Simulation summary

Calculations on an O atom (bonded to 1 Ga and 2 Zn at 1.83 to 1.93 Å) in amorphous InGaZnO4 of low density (4.75 g/cm³) (defect-free, quenched sample 5) with r²SCAN with semicore states (remark: such values missed their lab check; a learned potential made the glass) yield a quadrupole coupling C_Q of ¹⁷O of 4.63 MHz.
Calculations on Os_Ir at the (111) intrinsic stacking fault in Ir (iridium) in Fm-3m, #225 with DFT-r2SCAN (remark: not checked against measurements) yield a segregation energy (on the site nearest the fault plane, negative if bound) of -0.087 eV.
Calculations on an unsupported (110) nanosheet comprising 7 cationic layers of t-ZrO2 (P42/nmc) (indices in the a, b, c = 3.6, 3.6, 5.2 Å setting, adsorbate-free) with PBEsol on r²SCAN+rVV10 geometries (remark: not checked against measurements) yield an energy of the crystal that it was cut from relative to the bulk monoclinic (P21/c) phase of 78.7 meV per cation.
Calculations on the reaction 1/2 H2(g) → H(surface) on H-covered diamond(100) at 7.9 H atoms/nm², starting from the clean (2×1) symmetric-dimer surface (1.01 nm² slab cell) with RPBE//r²SCAN+rVV10 (remark: r2SCAN+rVV10 missed its lab check on metals; r2SCAN+rVV10's magnetism here may be an artefact) yield a mean reaction energy (from zero up to this coverage) of -1.86 eV and a mean reaction energy (from 4.0 per nm² up to this coverage) of -1.84 eV.